First-principles data

Within GGA-PBEsol, La3Ag2NiGa2Sn (Imm2, No. 44) is found to have an average DOS within approximately ±0.4 eV of the Fermi level of 0.679 states/eV per atom and an energy relative to the ordered Amm2 structure of 4.629 meV atom⁻¹.
Fe2PdPtTe8 (C2/m, No. 12) ((001) in-plane biaxial strain of +2%) was studied in LDA, where its average DOS within approximately ±0.4 eV of the Fermi level equals 0.760 states/eV per atom, its spin polarization near the Fermi level equals -30.92 % and its max. atomic spin moment ms equals 0.742 Bohr magnetons.
Within LDA, Ni2Pd4Cu3Sn3 (P3m1, No. 156) is found to have an average DOS within approximately ±0.4 eV of the Fermi level of 0.498 states/eV per atom.
RuWMoO8 (Cm, No. 8) ((100) in-plane biaxial strain of +0.75%) was studied in GGA-PBEsol, where its average DOS within approximately ±0.4 eV of the Fermi level equals 0.247 states/eV per atom, its energy relative to the unstrained structure equals 1.958 meV atom⁻¹ and its average in-plane stress (σxx + σyy)/2 (tensile > 0) equals 3.512 GPa.
Within PBEsol+SOC, α-zirconium monosilicide (Pnma, No. 62) is found to have an average DOS within approximately ±0.4 eV of the Fermi level of 0.305 states/eV per atom.
Within GGA-PBEsol, Sc7Ni2Te2 (Imm2) (+3% uniaxial strain along [100]) is found to have an average DOS within approximately ±0.4 eV of the Fermi level of 0.984 states/eV per atom, an energy relative to the unstrained structure of 5.178 meV atom⁻¹ and a uniaxial normal stress (compression negative) of 2.567 GPa.
Within r²SCAN, NbCo6Cu5 (Cmmm, No. 65) (at the lattice parameters of NbCo6Al5) is found to have an average DOS within approximately ±0.4 eV of the Fermi level of 0.877 states/eV per atom, a spin polarization near the Fermi level of -42.22 % and a max. atomic spin moment ms of 1.868 Bohr magnetons.
Mn3GeSn2 (P6/mmm, No. 191) (in the ferromagnetic phase) was studied in TPSS, where its average DOS within approximately ±0.4 eV of the Fermi level equals 0.573 states/eV per atom, its spin polarization near the Fermi level equals -19.76 % and its max. atomic spin moment ms equals 2.351 Bohr magnetons.
NiSbO2 (C2221) (spins ferromagnetic) was studied in LDA, where its average DOS within approximately ±0.4 eV of the Fermi level equals 0.328 states/eV per atom, its spin polarization near the Fermi level equals -80.30 % and its max. atomic spin moment ms equals 0.864 Bohr magnetons.
Within r²SCAN, In4HgTe3 (Pmmm, No. 47) is found to have an average DOS within approximately ±0.4 eV of the Fermi level of 0.399 states/eV per atom.
HfTa3SiC2 (Cmcm, No. 63) was studied in HSE06, where its average DOS within approximately ±0.4 eV of the Fermi level equals 0.292 states/eV per atom.
Within HSEsol, ordered Mg0.5Zn0.5ZrPt2 (R-3m, No. 166) (ordered R-3m structure with 100% unlike-atom pairs) is found to have an average DOS within approximately ±0.4 eV of the Fermi level of 0.430 states/eV per atom.
Within revTPSS, Nb10Si6C (P-31m, No. 162) is found to have an average DOS within approximately ±0.4 eV of the Fermi level of 0.473 states/eV per atom.
Within LAK, RuP (ruthenium monophosphide) (Pnma, No. 62) is found to have an average DOS within approximately ±0.4 eV of the Fermi level of 0.411 states/eV per atom.
Within HSE06, WMoRuCo5 (Amm2, No. 38) is found to have an average DOS within approximately ±0.4 eV of the Fermi level of 0.487 states/eV per atom.
Within HSE06, Nb3AlN2 (P63/mmc) (-1% biaxial strain in the (0001) plane) is found to have an average DOS within approximately ±0.4 eV of the Fermi level of 0.499 states/eV per atom, an energy relative to the unstrained structure of 3.013 meV atom⁻¹ and an average in-plane stress (σxx + σyy)/2 (tensile > 0) of -3.526 GPa.